Calculated properties

SnSi9 (No. 119), uniaxial [001] strain of +1% by WC => calculated band gap 0.22 eV
C15 Au2Pb, biaxial ε_∥ = +2.4%, (110) plane by DFT (LDA) => calculated band gap 0.00 eV [measured: unstrained Au2Pb (Fd-3m): band gap 0 eV (a metal, no gap)]
WMoS4, two-dimensional (2D) nanosheet by HSE06@PBE => calculated band gap 2.26 eV
Zn3HgTe4 (No. 38), Imm2 atomic arrangement by HSE06@PBE => calculated band gap 1.41 eV
Hf2S3Se (No. 156) by rVV10 => calculated band gap 0.63 eV
Ti3SiO8 (No. 65), +3.6% shear, axes [010] and [100] by RPBE => calculated band gap 1.56 eV
Cr2AlNbSe6 (No. 146), biaxially strained by +1.5% in the (0001) plane, cell otherwise fixed by DFT-HSE06 => calculated band gap 0.00 eV
In6MoO12 (No. 148) by SCAN => calculated band gap 2.66 eV
ZrTaNbN3 (Amm2), +1.5% uniaxial strain along [100], other dimensions held by DFT-PBEsol => calculated band gap 0.00 eV
WS3 (P4/nmm) by HSEsol => calculated band gap 0.00 eV
NaLiAsPN4 (No. 82), uniaxial [001] strain of -0.75% by DFT (LDA) => calculated band gap 3.90 eV
Sc2V2PtCu (No. 123) by WC => calculated band gap 0.00 eV
ZnGePAs (No. 24) by DFT-PBE => calculated band gap 0.55 eV
ZrHfO4 (No. 115) by optB88-vdW => calculated band gap 4.29 eV
rocksalt aluminum nitride, under an applied pressure of 1.5 GPa by DFT-PBEsol => calculated band gap 4.60 eV [measured: AlN (wurtzite, P63mc) at ambient pressure: band gap 6.2 eV (298 K)]
Li2BiNbO6 (No. 146) by DFT-HSE06 => calculated band gap 2.75 eV
HfTi7N8 (No. 10) by DFT-r2SCAN => calculated band gap 0.00 eV
K3TaNb2O9 (No. 8), biaxial ε_∥ = -1%, (100) plane by HSE06@PBE => calculated band gap 3.83 eV
ScGe2SbS5 (No. 156) by GW (G0W0 from PBE) => calculated band gap 0.99 eV
TiHfCN (P4/mmm), -2.4% biaxial strain in the (100) plane by LAK => calculated band gap 0.00 eV
YSc3AlN5 (No. 8), biaxial ε_∥ = +0.5%, (010) plane by DFT-PBEsol => calculated band gap 0.29 eV
HfSnO4 (P-4m2) by GW (G0W0 from PBE) => calculated band gap 3.14 eV
TiCr3S6 (R3) by rev-vdW-DF2+U (remark: doubtful) => calculated band gap 0.00 eV
TaNbB2 (Amm2), +1.5% shear strain between [001] and [100] by AM05 => calculated band gap 0.00 eV